crystal; space group; case; theory; remark; result
SrCo2As2(101) surface; I4/mmm, No. 139; 11.1 Å film; optB88-vdW; -; density of states within about 0.2 eV of the Fermi level 0.791 states/eV per atom
HfSTe; P3m1; sheet, 1 layer; LDA; -; density of states within about 0.2 eV of the Fermi level 0.212 states/eV per atom
L12 AuCu3(111) surface; -; 6.4 Å film; PBEsol; doubtful; density of states within about 0.2 eV of the Fermi level 0.511 states/eV per atom
NbMo2(010) surface; Fmmm, No. 69; 6.8 Å film; PBEsol; -; density of states within about 0.2 eV of the Fermi level 1.052 states/eV per atom
Al2Ru; Fm-3m, No. 225; -; revPBE; -; "density of states within about 0.2 eV of the Fermi level 0.398 states/eV per atom; mean Fermi velocity 7.848 10⁵ m/s"
MoCo2B4(001) surface; Immm, No. 71; 18.6 Å film; PBE; -; density of states within about 0.2 eV of the Fermi level 0.364 states/eV per atom
B33 ZrNi(001) surface; Cmcm, No. 63; 6.1 Å film; PBE; -; density of states within about 0.2 eV of the Fermi level 1.120 states/eV per atom
Al; -; (0001) film, about 12 Å thick, with Cu for the outermost Al; PBEsol; doubtful; density of states within about 0.2 eV of the Fermi level 0.332 states/eV per atom
Fe2Si(001) surface; I4/mmm, No. 139; 4.4 Å film; r²SCAN; -; "density of states within about 0.2 eV of the Fermi level 0.677 states/eV per atom; spin polarisation near the Fermi level -34.44 %; largest spin moment on one atom 2.431 μB"
TaGeSi(0001) surface; P3_212, No. 153; 8.9 Å film; PBE; -; density of states within about 0.2 eV of the Fermi level 0.702 states/eV per atom
TaNbN2(100) surface; Imm2, No. 44; 8.7 Å film; PBE; -; density of states within about 0.2 eV of the Fermi level 0.515 states/eV per atom
Heusler MnCo2Si(110) surface; -; 3.9 Å film; r2SCAN+rVV10; -; "density of states within about 0.2 eV of the Fermi level 0.732 states/eV per atom; spin polarisation near the Fermi level -17.26 %; largest spin moment on one atom 3.531 μB"